Calculated properties

C7H11Cl4N2Sb [C2/c]; r2SCAN+rVV10; average Bader volume of N: 12.2 Å3; average Bader volume of H: 5.7 Å3; average Bader volume of Sb: 19.6 Å3; average Bader volume of C: 9.6 Å3; average Bader volume of Cl: 32.9 Å3
Fe2RhAl3 [P4/mmm]; DFT (r2SCAN); average Bader volume of Fe: 17.6 Å3; average Bader volume of Rh: 21.7 Å3; average Bader volume of Al: 6.7 Å3
UNb2O6 [C2/m]; r2SCAN+U; average Bader volume of U: 17.3 Å3; average Bader volume of Nb: 10.1 Å3; average Bader volume of O: 13.6 Å3
ZnMnTe2 [R3m]; r2SCAN+rVV10; average Bader volume of Zn: 17.1 Å3; average Bader volume of Mn: 16.9 Å3; average Bader volume of Te: 42.0 Å3
PbTa4O11 [R32]; DFT (r2SCAN); average Bader volume of Pb: 21.5 Å3; average Bader volume of Ta: 8.9 Å3; average Bader volume of O: 13.3 Å3
Fe14CoNi [Cmmm]; DFT (r2SCAN); average Bader volume of Fe: 11.5 Å3; average Bader volume of Co: 12.0 Å3; average Bader volume of Ni: 12.4 Å3
Fr2SnP2 [Ibam]; r2SCAN+rVV10; average Bader volume of Fr: 45.3 Å3; average Bader volume of Sn: 20.8 Å3; average Bader volume of P: 39.2 Å3
strontium dialuminate [C2/c]; DFT (r2SCAN); average Bader volume of Sr: 17.7 Å3; average Bader volume of Al: 3.5 Å3; average Bader volume of O: 17.9 Å3
inverse spinel zinc orthostannate [Imma]; DFT (r2SCAN); average Bader volume of Zn: 9.9 Å3; average Bader volume of Sn: 9.8 Å3; average Bader volume of O: 12.8 Å3
BaMg2AgAu4 [R-3m]; DFT (r2SCAN); average Bader volume of Ba: 28.3 Å3; average Bader volume of Mg: 6.5 Å3; average Bader volume of Ag: 17.3 Å3; average Bader volume of Au: 30.3 Å3
Rb2TcI4Br2 [C2/m]; r2SCAN+rVV10; average Bader volume of Rb: 29.0 Å3; average Bader volume of Tc: 15.2 Å3; average Bader volume of I: 46.1 Å3; average Bader volume of Br: 36.4 Å3
RbCuZrTe3 [P21/m]; r2SCAN+rVV10; average Bader volume of Rb: 29.0 Å3; average Bader volume of Cu: 15.6 Å3; average Bader volume of Zr: 14.9 Å3; average Bader volume of Te: 42.4 Å3
lead sesquioxide [P21/c]; DFT (r2SCAN); average Bader volume of Pb: 18.1 Å3; average Bader volume of O: 14.0 Å3
PbCu(SO4)(OH)2 [P21/m]; r2SCAN+U+rVV10; average Bader volume of Pb: 22.2 Å3; average Bader volume of Cu: 9.7 Å3; average Bader volume of H: 1.6 Å3; average Bader volume of S: 3.4 Å3; average Bader volume of O: 14.0 Å3
Sr5Ni2 [C2/c]; DFT (r2SCAN); average Bader volume of Sr: 29.2 Å3; average Bader volume of Ni: 52.1 Å3
HfPd6Bi [P4/mmm]; DFT (r2SCAN); average Bader volume of Hf: 12.3 Å3; average Bader volume of Pd: 16.8 Å3; average Bader volume of Bi: 19.2 Å3